{"compound": "Zr2MnGe2", "space_group": "P4/mbm", "method": "DFT-r2SCAN", "DOS at the Fermi level [per eV per atom]": 0.62}
{"compound": "CaHfNi2Al4", "space_group": "Amm2", "method": "DFT-r2SCAN", "DOS at the Fermi level [per eV per atom]": 0.45}
{"compound": "La2Cu5Au5", "space_group": "Pmmm", "method": "DFT-r2SCAN", "DOS at the Fermi level [per eV per atom]": 0.48}
{"compound": "Ti2AlN", "space_group": "R3m", "method": "DFT-r2SCAN", "DOS at the Fermi level [per eV per atom]": 0.43}